Calculated properties

| compound | space group | case | theory | remark | result |
|---|---|---|---|---|---|
| Al(CH2CHCH2) adsorbate on the Al/Rh-terminated RhAl(110) facet | - | - | r2SCAN+rVV10//rev-vdW-DF2 | the same calculation in rev-vdW-DF2 missed its lab check | formation energy (against Al(s), CH4(g) and H2(g)) 1.87 eV |
| GaAs (gallium(III) arsenide) | F-43m | PKA on the As sublattice, coordination 4 Ga, 144-atom box, 0 K, recoil angle ≈3° to [110] and 33° to a PKA-to-neighbor bond vector, impact parameter b = 0.2 Å for As 4.0 Å ahead | r2SCAN molecular dynamics | not checked against measurements; from the kinematics of one head-on collision with a free atom | minimum H ion energy to give the threshold recoil (for any lasting damage) 496 eV; minimum He ion energy to give the threshold recoil (for any lasting damage) 135 eV; minimum B ion energy to give the threshold recoil (for any lasting damage) 59.0 eV; minimum F ion energy to give the threshold recoil (for any lasting damage) 40.3 eV; minimum Ar ion energy to give the threshold recoil (for any lasting damage) 28.7 eV; minimum As ion energy to give the threshold recoil (for any lasting damage) 26.0 eV |
| a shorted capacitor of polar (Pca21) Hf0.5Zr0.5O2 (001) between W(110) electrodes | - | 8 cation planes thick, ordered alloy, bcc W strained to fit the film, abrupt single-domain model, polarization counted from cubic fluorite, with 1/6 O removed for each outermost cation at its top interface, polarized away from the top interface | r2SCAN+rVV10 | not checked against measurements | shift of the top interface's electron barrier from the stoichiometric interface's -0.06 eV |
| the gas-phase reaction Pt(MeCp)(CH3)3 → Pt(CH3)2 + cyclo[C(CH3)CH(CH3)CHCHCH] | - | - | ωB97M(2)//PBE0-D3(BJ) | the same calculation in ωB97M-V missed its lab check on main-group barriers | activation enthalpy at 298 K (one step) 192.0 kJ/mol |